- CsAcF4 [P4/mmm, no. 123], +2% strain applied along the [001] axis: DFT-HSE06 computed min. direct gap 8.149 eV
- KO2Cl [Cmcm, no. 63]: DFT-r2SCAN computed min. direct gap 3.382 eV
- Rb3AuI2 [Immm, no. 71]: DFT-PBEsol computed min. direct gap 3.462 eV
- ScAl4P5 [I-4, no. 82]: DFT-PBEsol computed min. direct gap 1.817 eV